| Formula | Case | Functional | Remark | Result |
|---|---|---|---|---|
| H* on Rh(111) with 12.7 pre-adsorbed H* per nm² | cell cross-section 1.57 nm^2 | RPBE//rev-vdW-DF2 | the same calculation in rev-vdW-DF2 missed its lab check on clean surfaces | formation energy (against H2(g)) -0.31 eV |
| F-doped amorphous In-Zn-O (one F_O, In:Zn = 1:1) | average over sites, Fermi energy at the conduction band bottom, with respect to ½F2 and ½O2 | DD-PBE0 | a learned potential made the glass; not checked against measurements; some sites trap no further electrons | formation energy (charge +1) -1.06 eV |
| single N-for-O substitution in an amorphous oxide with cation composition In:Ga:Zn = 1:2:1 | at an O site with original bond lengths of 1.87 and 1.91 Å (Zn–O) and 1.99 Å (In–O), E_F at the CBM, relative to ½N2 and ½O2 | HSE06 (relaxed in HSE06) | a learned potential made the glass; not checked against measurements, and a related check on crystals missed; one site in one model; includes a lasting rearrangement of the glass | formation energy (charge +1) 5.29 eV |
| nitrogen substituting for oxygen in amorphous InGaZnO4 | at an O site originally bonded to Ga at 1.93 Å, Zn at 1.95 Å, Ga at 1.97 Å, Fermi level at the conduction band minimum, against ½N2 and ½O2 | HSE06 hybrid DFT | a learned potential made the glass; not checked against measurements, and a related check on crystals missed; one site in one model; includes a lasting rearrangement of the glass | formation energy (charge +1) 5.37 eV |
| Pt(cyclo[CH2CH2CHCHCH2CHCHCH])(CH3)2 adsorbed on Si-terminated PtSi(011) (axes b < a < c) | - | rev-vdW-DF2 | this method missed its lab check | formation energy (against Pt(s), CH4(g) and H2(g)) 8.09 eV |
| an interstitial N2 molecule in amorphous In-Ga oxide (In:Ga = 3:1) | at a site beside a void where it rests at charge 0 as an N2 molecule, with N bonded to no metal, and N bonded to no metal, Fermi level at the conduction band minimum, against N2 gas | HSE06 (relaxed in HSE06) | a learned potential made the glass; not checked against measurements; without dispersion; one site in one model | formation energy (charge 0) 1.53 eV |
| single N-for-O substitution in an amorphous oxide with cation composition In:Ga:Zn = 2:3:1 | at an O site with original bond lengths of 1.84 and 1.85 Å (Ga–O) and 2.16 Å (In–O), E_F at the CBM, relative to ½N2 and ½O2 | r2SCAN meta-GGA | a learned potential made the glass; not checked against measurements, and a related check on crystals missed; a single hole may be bound too weakly; one site in one model | formation energy (charge 0) 4.57 eV |
| BCl2 on the (321) surface of molybdenum precovered with 23.4 boron atoms per nm² | cell cross-section 1.11 nm^2 | r2SCAN+rVV10//rev-vdW-DF2 | the same calculation in rev-vdW-DF2 missed its lab check on clean surfaces; the layer has a lower arrangement that the search missed | formation energy (against HCl(g), BH3(g) and H2(g)) -2.92 eV |
| CH3NC(CH3)NC* on Ru(10-15) | - | r2SCAN+rVV10//rev-vdW-DF2 | the same calculation in rev-vdW-DF2 missed its lab check | formation energy (against CH4(g), NH3(g) and H2(g)) 3.66 eV |
| Si vacancy near the SiO2-covered polar faces of 4H-SiC | 0.7 Å into the 4H-SiC from interface 1, the Si face, (0001), of 4H-SiC against SiO2, at a site bonded to 3 C + 1 O, Fermi level at the VBM of 4H-SiC, against Si | HSE06 hybrid DFT | one site in one model; not converged with the cell's size; not checked against measurements | formation energy (charge -2) 11.71 eV; formation energy (charge -3) 14.54 eV; formation energy (charge -4) 17.99 eV |
| CH3CHCH(ads) on Si-terminated TiSi2(111), C54 phase | - | optB88-vdW//rev-vdW-DF2 | the same calculation in rev-vdW-DF2 missed its lab check | formation energy (against CH4(g) and H2(g)) 2.34 eV |
| SiHCl2 adsorbed on the Si-terminated TiSi(210) surface (b < c < a) | - | rev-vdW-DF2 | this method missed its lab check | formation energy (against HCl(g), SiH4(g) and H2(g)) -3.04 eV |
| adsorbed AlH(CH3)2Cl on Al-terminated Al3Ta(110) | - | optB88-vdW//rev-vdW-DF2 | the same calculation in rev-vdW-DF2 missed its lab check | formation energy (against Al(s), CH4(g), HCl(g) and H2(g)) -1.71 eV |
| amorphous In2O3 containing an F_i defect | mean over 7 sites with 2 In around the defect's anion, Fermi level at the conduction band minimum, against ½F2 | HSE06 hybrid DFT | a learned potential made the glass; not checked against measurements | formation energy (charge -1) -2.54 eV |
| near-interfacial H_i defect in an a-HfO2/a-InGa3Zn2O8 stack | amorphous HfO2 layer, 3.8 Å away from interface 2, bonded to 1 oxygen when the charge is +1 and to 3 hafnium when it is -1, Fermi level at the top of the valence band of amorphous InGa3Zn2O8, with respect to H2 molecules | HISS | one site in one model; not checked against measurements | formation energy (charge +1) -3.84 eV; formation energy (charge 0) 2.39 eV |
| O vacancy near the interface of amorphous Al2O3 on cubic bixbyite In2O3(001) | 0.1 Å into the amorphous Al2O3 from interface 1, at a site bonded to 2 Al + 2 In, Fermi level at the VBM of bixbyite In2O3, against O2 molecules | HSE06 hybrid DFT | one site in one model; a nearby site is lower; a lower state of another sort isn't counted; not converged with the cell's size; a lower structure may be missing; not checked against measurements | formation energy (charge +2) -1.33 eV |
| CH3CCCCH2(ads) on RhAl(110) with Al/Rh termination | - | r2SCAN+rVV10//rev-vdW-DF2 | the same calculation in rev-vdW-DF2 missed its lab check | formation energy (against CH4(g) and H2(g)) 6.42 eV |
| CH2NCH adsorbed on Hf/N-terminated HfN(100) | - | RPBE//rev-vdW-DF2 | the same calculation in rev-vdW-DF2 missed its lab check; the program warned about an electronic state | formation energy (against CH4(g), NH3(g) and H2(g)) 3.48 eV |
| MoO adsorbate on the mixed molybdenum/nitrogen termination of beta-Mo2N(001) | - | r2SCAN+rVV10//rev-vdW-DF2 | the same calculation in rev-vdW-DF2 missed its lab check | formation energy (against Mo(s), H2O(g) and H2(g)) 0.46 eV |
| CH2NC adsorbed on Si-terminated NiSi2(111) | - | optB88-vdW//rev-vdW-DF2 | the same calculation in rev-vdW-DF2 missed its lab check | formation energy (against CH4(g), NH3(g) and H2(g)) 3.55 eV |
| O vacancy occupied by a single H atom in amorphous In-Ga-Zn-O (In:Ga:Zn = 1:1:2) | mean over 6 sites with 1 In + 1 Ga + 2 Zn around the site, Fermi level at the conduction band minimum, against ½O2 and ½H2 | HSE06 hybrid DFT | a learned potential made the glass; not checked against measurements; some of its traps are shallow in r2SCAN, and may ionise in a larger cell | formation energy (charge -1) 4.37 eV |
| single N-for-O substitution in an amorphous oxide with cation composition In:Ga:Zn = 3:1:2 | average over sites, Fermi energy at the conduction band bottom, with respect to ½N2 and ½O2 | DD-PBE0 | a learned potential made the glass; not checked against measurements, and a related check on crystals missed | formation energy (charge +1) 5.56 eV; formation energy (charge -1) 3.78 eV |
| near-interfacial H_i defect in an a-SiO2/a-InGaZnO4 stack | 0.6 Å into the amorphous InGaZnO4 from interface 2, bonded to 1 O at charge +1, bonded to 1 O at charge -1, Fermi level at the VBM of amorphous InGaZnO4, against H2 molecules | r2SCAN meta-GGA | one site in one model; probably a metastable form; not checked against measurements | formation energy (charge 0) 2.12 eV |
| cyclo[CH(SiH2)CHCHCHCH](ads) on NbSi2(10-12), Si-terminated | - | r2SCAN+rVV10//rev-vdW-DF2 | the same calculation in rev-vdW-DF2 missed its lab check | formation energy (against SiH4(g), CH4(g) and H2(g)) 4.59 eV |